## hexagonal Ga1 In1 La1 (P$\bar{6}$2m)
DFT (PBEsol) results
formation energy from the elements: -0.59 eV/atom